Crystal, Symmetry, Case, Functional, Remark, Result
alpha-aluminum oxide, #167, "Mg-Si pair (Mg_{Al}–Si_{Al}), charge +1, spin 1/2, about C1 symmetry, nucleus: O with 3 Al at 1.85 to 1.92 Å and 1 Mg at 2.09 Å, 2.68 Å from the atom with the most spin", r2SCAN on HSE06 geometries, in a test radical the isotropic part was over 25% off the all-electron value, ¹⁷O isotropic hyperfine coupling constant -3.95 MHz; electron–nuclear dipolar coupling constant T for ¹⁷O (A∥ = A_iso + 2T) -5.74 MHz
magnesium oxide, -, "Sc-H pair (Sc_{Mg}–H_{i}), charge +1, spin 1/2, about C3v symmetry, nucleus: O with 1 H at 1.74 Å and 6 Mg at 2.09 to 2.19 Å, 1.74 Å from the atom with the most spin", DD-PBE0 on HSE06 geometries, this charge is never the stable one, ¹⁷O isotropic hyperfine coupling constant -114 MHz; electron–nuclear dipolar coupling constant T for ¹⁷O (A∥ = A_iso + 2T) -28.0 MHz; ¹⁷O CQ -1.71 MHz; spin density integrated over the atom's Voronoi cell 0.168 electrons
argutite (germania), -, "Tc substitutional on Ge, charge +1, spin 1, about C2h symmetry, nucleus: O with 1 Tc at 1.91 Å and 2 Ge at 1.91 to 1.95 Å, 1.91 Å from the atom with the most spin, mean of 2 alike", DD-PBE0 on HSE06 geometries, the ground state is unsure, ¹⁷O isotropic hyperfine coupling constant 0.52 MHz; electron–nuclear dipolar coupling constant T for ¹⁷O (A∥ = A_iso + 2T) 1.88 MHz; ¹⁷O CQ 4.28 MHz; spin density integrated over the atom's Voronoi cell 0.050 electrons
β-gallium(III) oxide, #12, "Zn-vacancy pair (Zn_{Ga}–Va_{O}), charge 0, spin 1/2, on the O site with 3 Ga at a mean 1.91 Å and the Ga site with 6 O at a mean 2.00 Å, about C1 symmetry, nucleus: O with 4 Ga at 1.88 to 2.07 Å, 1.88 Å from the atom with the most spin", r2SCAN on HSE06 geometries, this charge is never the stable one; in a test radical the isotropic part was over 25% off the all-electron value, ¹⁷O isotropic hyperfine coupling constant -37.5 MHz; electron–nuclear dipolar coupling constant T for ¹⁷O (A∥ = A_iso + 2T) -6.61 MHz